DFT results

pristine bixbyite-type In2O3(111), Cl atom (in Cl2HSi; bonded to Si; Cl-Si 2.11 Å) of reacted SiHCl3 (split into Cl2HSi (on O) and Cl (on In)), surface coverage 0.56 nm⁻² | HSE06 ΔSCF on r2SCAN+rVV10 geometries (remark: not checked against measurements; other products may be lower) | ΔBE(Cl 2p3/2) vs. Cl bonded to Si in SiHCl3(g) -0.83 eV
Ta4N3 in I4/mmm, No. 139, Li atom occupying a Ta lattice site (Li(Ta)), vacancy-ordered rock-salt structure, lowest-energy inequivalent site | DFT-r2SCAN (remark: not checked against measurements; the ideal crystal is unstable in this method) | solution energy of Li relative to bulk Li and bulk Ta -0.72 eV
amorphous In-Ga-Zn oxide (In:Ga:Zn = 2:3:1), Ga atom (bonded to 5 O; 2.76 Å from the defect) at an O vacancy holding two H (charge +2; as one H on metal and a hydroxyl; the missing O was bonded to 1 In and 2 Ga; nearest metals Ga at 1.9 Å, In at 1.9 Å, Ga at 3.1 Å, Ga at 3.2 Å and Ga at 3.6 Å) | DFT-r2SCAN (remark: not checked against measurements; a learned potential made the glass; includes a lasting rearrangement of the glass; without the cell's charged background, about 0.2 eV higher per unit of positive charge; with the core hole its sign may differ) | Ga 1s XPS binding energy shift (initial-state approximation) referenced to the mean of all Ga sites in the defect-free film 0.37 eV | Ga 1s binding energy shift without final-state effects, relative to the same atom in the absence of the defect 0.11 eV
the aqueous cleavage of the Al-N bond of Al(OH)F(H2O)-NHAl(OH)2(H2O) (a cluster model of AlN) by H3PO4, 3 further explicit waters, etchant at 1 mol/L, a path on which the metal first binds the new group | PBE0-D3(BJ)/SMD//B3LYP-D4 (remark: this method missed its lab check; no saddle was found, so a constrained structure stands in for it; includes the metal's uptake of water; the metal may hold too few waters; forms with a further bridge, which can be much lower, were left out) | ΔG of TS2 vs. separated reactants (Al–N cleavage, 25 °C) -6.3 kJ/mol